Simulation summary

Cu$_2$HgSiS$_4$ in Pmn2$_1$, Si-site Be, 1 in 4 | DFT (r2SCAN) | substitution energy: 0.38 eV